{"compound": "tetragonal CuHfGeSi", "space_group": "#129", "method": "SevenNet-0 (machine-learned potential)", "C44 [GPa]": 53.13, "isotropic Poisson ratio (VRH)": 0.338, "longitudinal wave velocity of the polycrystalline aggregate [km/s]": 4.421, "polycrystalline transverse sound velocity [km/s]": 2.185, "θ_D from the mean sound velocity [K]": 291.2}